Crystal, System, Functional, Remark, Result
"Zn-Ti codoped zincblende AlN with 4.17% and 4.17% of the cations replaced, respectively", "stress-free, Al44Zn2Ti2N48 SQS supercell, one configuration", r2SCAN+rVV10, -, volume per cation site 21.06 Å³
polar orthorhombic (Pca21) HfO2 with Sn on 18.8% of the cation sites, "stress-free, one quasi-random Hf26Sn6O64 cell", r2SCAN+rVV10, -, volume per cation site 33.24 Å³; mean polar displacement of the anions from their fluorite sites 0.262 Å
"Al-doped m-Hf0.5Zr0.5O2 (P21/c), 6.25 cat% Al, with 1.56% compensating O vacancies", "lattice-matched to the polar phase's (001) plane under -2% biaxial strain, own minimum-energy orientation, cation disorder from a single Hf15Zr15Al2O63 SQS", r2SCAN+rVV10, -, volume per cation site 33.40 Å³; mean in-plane stress (positive if tensile) -8.3 GPa
wurtzite Al0.67Sc0.33N with 8.33% Y on the cation sublattice, "(0001) film, equibiaxial strain +3%, one SQS realization (Al28Sc16Y4N48), lowest unconstrained path found for polarization switching in 48 f.u.", r2SCAN+rVV10, -, volume per cation site (at the transition state) 24.00 Å³; c/a ratio (at the transition state) 1.378; theoretical band gap (at the transition state) 2.2 eV
"Gd/Nb-codoped HfO2 in the antipolar Pbca phase, 12.5 cation% Gd and 12.5 cation% Nb", "stress-free, Hf24Gd4Nb4O64 SQS supercell, one configuration", r2SCAN+rVV10, -, volume per cation site 33.48 Å³
zinc blende ZnO with Cd on 41.7% of the cation sites, "stress-free, one quasi-random Zn28Cd20O48 cell", r2SCAN+rVV10, -, volume per cation site 26.65 Å³
rock salt AlN with Er on 33.3% of the cation sites, "stress-free, one quasi-random Al32Er16N48 cell", r2SCAN+rVV10, -, volume per cation site 21.60 Å³
monoclinic (P21/c) ZrO2 with N on 3.12% of the anion sites and compensating vacancies on 1.56% of the O sites, "clamped to the polar phase's (111) plane at +2% biaxial strain, in its own lowest orientation, Zr32O61N2 cell", r2SCAN+rVV10, -, volume per cation site 34.08 Å³; mean in-plane stress (positive if tensile) -2.2 GPa
"AlN with 50% cation-site Sc doping in the layered-hexagonal (h-BN-type) phase, layers held planar", "film constrained in plane to the (0001) net of the wurtzite phase, equibiaxial strain +2%, alloy modeled by one Al24Sc24N48 SQS", r2SCAN+rVV10, -, volume per cation site 22.64 Å³; c/a ratio 1.271; mean in-plane stress (positive if tensile) -5.3 GPa
wurtzite AlN with 16.7% Y on the cation sublattice, "stress-free, Al40Y8N48 SQS supercell, one configuration", r2SCAN+rVV10, -, volume per cation site 22.84 Å³; c/a ratio 1.574; mean internal parameter u 0.3868
wurtzite AlN with 8.33% La on the cation sublattice, "(0001) film, εxx = εyy = -3%, single SQS cell (Al44La4N48)", r2SCAN+rVV10, -, volume per cation site 21.30 Å³; c/a ratio 1.677; mean internal parameter u 0.3741; mean in-plane stress (positive if tensile) -13.4 GPa
wurtzite ZnO with 33.3% Mg on the cation sublattice, "(0001) film, εxx = εyy = -2%, single SQS cell (Zn32Mg16O48)", r2SCAN+rVV10, -, volume per cation site 22.97 Å³; c/a ratio 1.659; mean internal parameter u 0.3727; mean in-plane stress (positive if tensile) -4.5 GPa
polar Pca2₁ ZrO2 containing Y on 6.25% of cation sites together with compensating O-site vacancies on 1.56% of O sites, "(111) film with εxx = εyy = -2% in the film plane, one Zr30Y2O63 SQS supercell, homogeneous reversal, former spacer layers carrying the polarization afterwards and former polar layers acting as spacers", r2SCAN+rVV10, -, volume per cation site (at the transition state) 33.68 Å³; theoretical band gap (at the transition state) 4.0 eV
"AlN (wurtzite), Ca content 8.33% and Ti content 8.33% of cation sites", "(0001) film, εxx = εyy = -1%, single SQS cell (Al40Ca4Ti4N48)", r2SCAN+rVV10, -, volume per cation site 21.71 Å³; c/a ratio 1.607; mean internal parameter u 0.3821; mean in-plane stress (positive if tensile) -4.0 GPa
monoclinic (P21/c) Hf0.5Zr0.5O2 with Ce on 6.25% of the cation sites, "clamped to the polar phase's (111) plane at 0% biaxial strain, in its own lowest orientation, one quasi-random Hf15Zr15Ce2O64 cell", r2SCAN+rVV10, the monoclinic phase is strongly distorted, volume per cation site 35.60 Å³; mean in-plane stress (positive if tensile) 2.6 GPa
"Al0.75Sc0.25N with 4.17% cation-site Gd doping in the layered-hexagonal (h-BN-type) phase, layers held planar", "stress-free, Al34Sc12Gd2N48 SQS supercell, one configuration", r2SCAN+rVV10, -, volume per cation site 21.91 Å³; c/a ratio 1.263
noncentrosymmetric orthorhombic Pca2₁ polymorph of HfO2, "(111) thin film, -2% biaxial misfit strain, collective polarization reversal with the roles of the polar and spacer layers interchanged", r2SCAN+rVV10, -, volume per cation site (at the transition state) 33.00 Å³; theoretical band gap (at the transition state) 5.3 eV
wurtzite Al0.67Sc0.33N with 2.08% B on the cation sublattice, "stress-free, one Al31Sc16BN48 SQS, homogeneous ferroelectric reversal along the path through the layered-hexagonal nonpolar reference", r2SCAN+rVV10, -, volume per cation site (at the transition state) 21.85 Å³; c/a ratio (at the transition state) 1.299; theoretical band gap (at the transition state) 1.9 eV
"Al0.83Sc0.17N with 12.5% cation-site La doping in the layered-hexagonal (h-BN-type) phase, layers held planar", "stress-free, Al34Sc8La6N48 SQS supercell, one configuration", r2SCAN+rVV10, -, volume per cation site 23.27 Å³; c/a ratio 1.242
wurtzite GaN with In on 41.7% of the cation sites, "stress-free, one quasi-random Ga28In20N48 cell, uniform polarization reversal through the layered hexagonal structure", r2SCAN+rVV10, -, volume per cation site (at the transition state) 25.31 Å³; c/a ratio (at the transition state) 1.390; theoretical band gap (at the transition state) 1.0 eV
non-polar orthorhombic (Pbcn) HfO2 with Ti on 6.25% of the cation sites, "clamped to the polar phase's (111) plane at +3% biaxial strain, in its own lowest orientation, one quasi-random Hf30Ti2O64 cell", r2SCAN+rVV10, -, volume per cation site 35.79 Å³; mean in-plane stress (positive if tensile) 1.8 GPa
polar Pca2₁ HfO2 containing Dy on 12.5% of cation sites together with compensating O-site vacancies on 3.12% of O sites, "unstressed, one Hf28Dy4O62 SQS, uniform polarization inversion, polar → tetragonal → reversed polar", r2SCAN+rVV10, 4f levels left out, volume per cation site (at the transition state) 33.78 Å³; theoretical band gap (at the transition state) 4.5 eV
polar orthorhombic (Pca21) ZrO2 with Pb on 6.25% of the cation sites and compensating vacancies on 3.12% of the O sites, "stress-free, one quasi-random Zr30Pb2O62 cell", r2SCAN+rVV10, -, volume per cation site 34.27 Å³; mean polar displacement of the anions from their fluorite sites 0.284 Å
wurtzite Al0.75Sc0.25N with La on 16.7% of the cation sites, "(0001) film at -1% biaxial strain, one quasi-random Al28Sc12La8N48 cell, uniform polarization reversal through the layered hexagonal structure", r2SCAN+rVV10, -, volume per cation site (at the transition state) 24.62 Å³; c/a ratio (at the transition state) 1.539; theoretical band gap (at the transition state) 2.0 eV
polar Pca2₁ HfO2 containing Mg on 3.12% of cation sites together with compensating O-site vacancies on 1.56% of O sites, "biaxially strained (-2%) (001) film, single Hf31MgO63 SQS, coherent polarization reversal, O-crossing path through Pbcm (cation planes traversed)", r2SCAN+rVV10, -, volume per cation site (at the transition state) 32.07 Å³; theoretical band gap (at the transition state) 4.0 eV
wurtzite Ga0.75Sc0.25N with Lu on 12.5% of the cation sites, "stress-free, one quasi-random Ga30Sc12Lu6N48 cell, uniform polarization reversal through the layered hexagonal structure", r2SCAN+rVV10, -, volume per cation site (at the transition state) 24.19 Å³; c/a ratio (at the transition state) 1.319; theoretical band gap (at the transition state) 1.8 eV
polar o-Hf0.5Zr0.5O2 with 12.5% of the cations replaced by Ti, "(001) film, εxx = εyy = +2%, single SQS cell (Hf14Zr14Ti4O64)", r2SCAN+rVV10, -, volume per cation site 33.99 Å³; mean polar displacement of the anions from their fluorite sites 0.221 Å; mean in-plane stress (positive if tensile) 6.4 GPa
"layered hexagonal phase of Al0.67Sc0.33N with silicon on 12.5% of the cation sites and a compensating cation-vacancy concentration of 4.17% of those sites, constrained to stay flat", "stress-free, Al24Sc16Si6N48 SQS supercell, one configuration", r2SCAN+rVV10, -, volume per cation site 21.54 Å³; c/a ratio 1.256
P21/c HfO2 with 6.25% of the cations replaced by Al and 6.25% by Nb, "lattice-matched to the polar phase's (001) plane under -2% biaxial strain, own minimum-energy orientation, cation disorder from a single Hf28Al2Nb2O64 SQS", r2SCAN+rVV10, -, volume per cation site 32.92 Å³; mean in-plane stress (positive if tensile) -7.8 GPa
"Ca-Ta codoped zincblende GaN with 25% and 12.5% of the cations replaced, respectively", "stress-free, Ga30Ca12Ta6N48 SQS supercell, one configuration", r2SCAN+rVV10, -, volume per cation site 26.16 Å³
layered hexagonal (held flat) AlN with Lu on 4.17% of the cation sites, "stress-free, one quasi-random Al46Lu2N48 cell", r2SCAN+rVV10, -, volume per cation site 19.86 Å³; c/a ratio 1.259
polar o-HfO2 with 12.5% of the cations replaced by Sn, "stress-free, Hf28Sn4O64 SQS supercell, one configuration", r2SCAN+rVV10, -, volume per cation site 33.16 Å³; mean polar displacement of the anions from their fluorite sites 0.273 Å